When Ca$_{2}$InRuO$_{6}$ (C2/m, #12) is calculated with r2SCAN meta-GGA, the total magnetic moment per atom is 0.0 Bohr magnetons per atom.
We ran r2SCAN+rVV10 on Li$_{2}$Cu$_{2}$NpTe$_{4}$ (C2/m, #12) and found that its total magnetic moment per atom is 0.4 Bohr magnetons per atom.
When Hf$_{10}$FeSnSb$_{4}$ (I422, #97) is calculated with r2SCAN meta-GGA, the total magnetic moment per atom is 0.0 Bohr magnetons per atom.
We ran r2SCAN+U on AgMn$_{4}$O$_{8}$ (C2/m, #12) and found that its total magnetic moment per atom is 1.0 Bohr magnetons per atom.
We ran r2SCAN+U on Ca$_{2}$GdMoO$_{6}$ (P2$_{1}$/c, #14) and found that its total magnetic moment per atom is 0.8 Bohr magnetons per atom.
We ran r2SCAN meta-GGA on Ta$_{2}$VMn$_{3}$ (P6$_{3}$/mmc, #194) and found that its total magnetic moment per atom is 0.0 Bohr magnetons per atom.
When MnAuTe4 (C2/m) is calculated with r2SCAN+rVV10, the total magnetic moment per atom is 0.6 Bohr magnetons per atom.
When Ti$_{2}$Fe$_{2}$RhIrAl$_{2}$ (P-4m2, #115) is calculated with r2SCAN meta-GGA, the total magnetic moment per atom is 0.0 Bohr magnetons per atom.
When Ta$_{6}$VPd (I4/mmm, #139) is calculated with r2SCAN meta-GGA, the total magnetic moment per atom is 0.0 Bohr magnetons per atom.
We ran r2SCAN meta-GGA on Ti6Al2N (I4/mmm) and found that its total magnetic moment per atom is 0.1 Bohr magnetons per atom.
We ran r2SCAN meta-GGA on Ti$_{4}$Co$_{5}$Ga (P4/mmm, #123) and found that its total magnetic moment per atom is 0.4 Bohr magnetons per atom.
When Sr2CaIrO6 (P21/c) is calculated with r2SCAN meta-GGA, the total magnetic moment per atom is 0.0 Bohr magnetons per atom.